Computed values

baddeleyite-type HfO2, point defect Hg_Hf, charge -1, spin 1/2, about C1 symmetry, nucleus: Hf with 7 O at 2.01 to 2.32 Å, 4.65 Å from the atom with the most spin | PBEsol on HSE06 geometries (remark: the isotropic part lacks core polarization) | ¹⁷⁷Hf Fermi contact hyperfine interaction: 12.4 MHz | axial part (A∥ − A_iso)/2 of the ¹⁷⁷Hf hyperfine tensor: 2.31 MHz
ZrHfO4 (Pc), (W_Hf–Mg_Hf) defect complex, polar orthorhombic phase, Hf and Zr in alternate (001) planes, charge -2, spin 1, about C1 symmetry, nucleus: Hf with 7 O at 2.05 to 2.25 Å, 3.53 Å from the atom with the most spin | HSE (remark: hardly checked against measurements for such a metal; the isotropic part lacks core polarization) | ¹⁷⁷Hf Fermi contact hyperfine interaction: 4.21 MHz | axial part (A∥ − A_iso)/2 of the ¹⁷⁷Hf hyperfine tensor: 0.27 MHz